Formula, Space group, Case, Theory, Remark, Result
β-gallia, -, "defect pair of a substitutional iron impurity at the gallium site and a substitutional zinc impurity at the gallium site, charge -1, spin 5/2, on the Ga site with 4 O at a mean 1.84 Å and the Ga site with 6 O at a mean 2.00 Å, about C1 symmetry, nucleus: O with 3 Ga at 1.86 to 2.08 Å and 1 Fe at 2.07 Å, 2.07 Å from the atom with the most spin", PBEsol on HSE06 geometries, -, ¹⁷O isotropic hyperfine coupling constant -10.1 MHz; ¹⁷O dipolar hyperfine coupling T (A∥ = a_iso + 2T) -3.00 MHz; oxygen-17 quadrupole coupling constant (QCC) -2.76 MHz; net spin within the atom's Voronoi cell 0.097 electrons
alpha-quartz silicon dioxide, "P3221, no. 154", "defect pair of a substitutional aluminum impurity at the silicon site and a substitutional zirconium impurity at the silicon site, charge 0, spin 1/2, about C1 symmetry, nucleus: O with 2 Si at 1.61 to 1.62 Å, 4.75 Å from the atom with the most spin", r²SCAN on HSE06 geometries, "HSE06, which gave the structure, may spread the hole too far; in a test radical the isotropic part was over 25% off the all-electron value", ¹⁷O isotropic hyperfine coupling constant -2.28 MHz; ¹⁷O dipolar hyperfine coupling T (A∥ = a_iso + 2T) -5.93 MHz
bixbyite indium sesquioxide, -, "defect pair of a substitutional zirconium impurity at the indium site and an oxygen interstitial, charge 0, spin 1/2, on the In site with 6 O at a mean 2.19 Å, about C1 symmetry, nucleus: O with 1 Zr at 2.08 Å, 1 O at 2.09 Å and 2 In at 2.09 to 2.19 Å, 2.09 Å from the atom with the most spin", HSE06, this charge is never the stable one, ¹⁷O isotropic hyperfine coupling constant -78.1 MHz; ¹⁷O dipolar hyperfine coupling T (A∥ = a_iso + 2T) -65.2 MHz; oxygen-17 quadrupole coupling constant (QCC) -3.90 MHz; η_EFG 0.21; net spin within the atom's Voronoi cell 0.394 electrons; l = 0 projected spin population in the atom's PAW sphere 0.012 electrons
anatase titania, "I41/amd, no. 141", "defect pair of a substitutional aluminum impurity at the titanium site and a substitutional nitrogen impurity at the oxygen site, charge +1, spin 1/2, about Cs symmetry, nucleus: O with 1 Al at 1.89 Å and 2 Ti at 1.90 to 1.96 Å, 2.66 Å from the atom with the most spin, mean of 2 alike", r²SCAN on HSE06 geometries, in a test radical the isotropic part was over 25% off the all-electron value, ¹⁷O isotropic hyperfine coupling constant -11.3 MHz; ¹⁷O dipolar hyperfine coupling T (A∥ = a_iso + 2T) -2.25 MHz
monoclinic hafnium dioxide, "P21/c, no. 14", "defect pair of a substitutional sulfur impurity at the oxygen site and a substitutional tungsten impurity at the hafnium site, charge -1, spin 3/2, on the O site with 3 Hf at a mean 2.08 Å, about C1 symmetry, nucleus: O with 1 W at 2.08 Å and 3 Hf at 2.08 to 2.19 Å, 2.08 Å from the atom with the most spin", r²SCAN on HSE06 geometries, in a test radical the isotropic part was over 25% off the all-electron value, ¹⁷O isotropic hyperfine coupling constant -4.26 MHz; ¹⁷O dipolar hyperfine coupling T (A∥ = a_iso + 2T) 1.71 MHz
magnesia (MgO), -, "defect pair of a substitutional aluminum impurity at the magnesium site and a substitutional nitrogen impurity at the oxygen site, charge +1, spin 1/2, about C2v symmetry, nucleus: O with 6 Mg at 2.08 to 2.11 Å, 3.01 Å from the atom with the most spin, mean of 2 alike", r²SCAN on HSE06 geometries, in a test radical the isotropic part was over 25% off the all-electron value, ¹⁷O isotropic hyperfine coupling constant 1.76 MHz; ¹⁷O dipolar hyperfine coupling T (A∥ = a_iso + 2T) -0.07 MHz
hafnon (hafnium orthosilicate), -, "defect pair of a substitutional aluminum impurity at the silicon site and a substitutional boron impurity at the silicon site, charge -1, spin 1/2, about Cs symmetry, nucleus: O with 1 B at 1.45 Å and 2 Hf at 2.13 to 2.25 Å, 2.5 Å from the atom with the most spin, mean of 2 alike", PBEsol on HSE06 geometries, -, ¹⁷O isotropic hyperfine coupling constant -3.04 MHz; ¹⁷O dipolar hyperfine coupling T (A∥ = a_iso + 2T) -15.1 MHz; oxygen-17 quadrupole coupling constant (QCC) -3.03 MHz; net spin within the atom's Voronoi cell 0.097 electrons
monoclinic ZrO2, P21/c, "Al on Zr's site next to C on O's site, charge 0, spin 1/2, on the O site with 3 Zr at a mean 2.09 Å, about C1 symmetry, nucleus: O with 3 Zr at 2.03 to 2.17 Å, 2.98 Å from the atom with the most spin", r²SCAN on HSE06 geometries, this charge is never the stable one; in a test radical the isotropic part was over 25% off the all-electron value, ¹⁷O isotropic hyperfine coupling constant -8.65 MHz; ¹⁷O dipolar hyperfine coupling T (A∥ = a_iso + 2T) -2.79 MHz
hafnium zirconate (HfZrO4), "Pc, no. 7", "substitutional chromium impurity at the hafnium site, polar orthorhombic phase, Hf and Zr in alternate (001) planes, charge -2, spin 2, about C1 symmetry, nucleus: O with 2 Zr at 2.06 to 2.18 Å and 1 Hf at 2.11 Å, 2.5 Å from the atom with the most spin", HSE06, -, ¹⁷O isotropic hyperfine coupling constant -7.33 MHz; ¹⁷O dipolar hyperfine coupling T (A∥ = a_iso + 2T) -1.08 MHz; net spin within the atom's Voronoi cell 0.037 electrons; l = 0 projected spin population in the atom's PAW sphere 0.003 electrons; p-projected spin magnetization within the atom's PAW sphere 0.014 electrons
α-aluminium oxide, -, "defect pair of a substitutional germanium impurity at the aluminum site and a substitutional germanium impurity at the aluminum site, charge +1, spin 1/2, about C3 symmetry, nucleus: O with 4 Al at 1.85 to 1.98 Å, 4.14 Å from the atom with the most spin, mean of 3 alike", r²SCAN on HSE06 geometries, this charge is never the stable one; in a test radical the isotropic part was over 25% off the all-electron value, ¹⁷O isotropic hyperfine coupling constant -4.80 MHz; ¹⁷O dipolar hyperfine coupling T (A∥ = a_iso + 2T) -0.76 MHz
alpha-quartz GeO2, P3121, "Al on Ge's site next to F on O's site, charge -1, spin 1/2, about C1 symmetry, nucleus: O with 2 Ge at 1.73 to 1.76 Å, 3.29 Å from the atom with the most spin", r²SCAN on HSE06 geometries, this charge is never the stable one; in a test radical the isotropic part was over 25% off the all-electron value, ¹⁷O isotropic hyperfine coupling constant -14.8 MHz; ¹⁷O dipolar hyperfine coupling T (A∥ = a_iso + 2T) -0.84 MHz
zircon-type ZrSiO4, -, "defect pair of a substitutional lanthanum impurity at the zirconium site and a substitutional yttrium impurity at the zirconium site, charge 0, spin 1, about C1 symmetry, nucleus: O with 1 Si at 1.65 Å and 2 Zr at 2.12 to 2.89 Å, with the most spin", PBEsol on HSE06 geometries, the defect's images may have set the spin's place, ¹⁷O isotropic hyperfine coupling constant -14.8 MHz; ¹⁷O dipolar hyperfine coupling T (A∥ = a_iso + 2T) -34.2 MHz; oxygen-17 quadrupole coupling constant (QCC) -6.25 MHz; net spin within the atom's Voronoi cell 0.431 electrons
wurtzite ZnO, P63mc, "S on O's site, charge +1, spin 1/2, about C1 symmetry, nucleus: O with 4 Zn at 1.96 to 1.98 Å, 3.24 Å from the atom with the most spin", DD-PBE0 on HSE06 geometries, "this charge is never the stable one; not fully relaxed; probably depends on the cell's size; sensitive to the k-mesh; rough, as it's sensitive to the k-mesh", ¹⁷O isotropic hyperfine coupling constant -2.15 MHz; ¹⁷O dipolar hyperfine coupling T (A∥ = a_iso + 2T) -5.52 MHz
sinoite (disilicon dinitride oxide), -, "defect pair of a nitrogen-on-oxygen antisite defect and an oxygen-on-nitrogen antisite defect, charge -1, spin 1/2, about C1 symmetry, nucleus: O with 2 Si at 1.61 to 1.63 Å, 1.61 Å from the atom with the most spin", DD-PBE0 on HSE06 geometries, this charge is never the stable one, ¹⁷O isotropic hyperfine coupling constant -37.0 MHz; ¹⁷O dipolar hyperfine coupling T (A∥ = a_iso + 2T) -14.7 MHz; oxygen-17 quadrupole coupling constant (QCC) -4.59 MHz; net spin within the atom's Voronoi cell 0.086 electrons
cassiterite (stannic oxide), -, "substitutional ruthenium impurity at the tin site, charge +1, spin 3/2, about D2h symmetry, nucleus: O with 1 Ru at 1.95 Å and 2 Sn at 2.11 to 2.13 Å, 1.95 Å from the atom with the most spin, mean of 4 alike", HSE06, -, ¹⁷O isotropic hyperfine coupling constant -3.46 MHz; ¹⁷O dipolar hyperfine coupling T (A∥ = a_iso + 2T) -5.21 MHz; oxygen-17 quadrupole coupling constant (QCC) 5.98 MHz; η_EFG 0.46; net spin within the atom's Voronoi cell 0.129 electrons; l = 0 projected spin population in the atom's PAW sphere 0.002 electrons